First-principles data

rocksalt CoO; vdW-DF3-opt2; site-resolved spin magnetic moment of Co 2.30 μB [experiment: ordered moment = 3.8 μB (NaCl type, for Co, extrapolated to 0 K)]
C15 Co2Ta (space group Fd-3m, #227); r2SCAN meta-GGA; site-resolved spin magnetic moment of Co 1.51 μB
B20 CoSi (space group P213, #198); HSE06 hybrid DFT; site-resolved spin magnetic moment of Co 1.17 μB
Ga3Co (space group P42/mnm, #136); DFT-LDA; site-resolved spin magnetic moment of Co 0.00 μB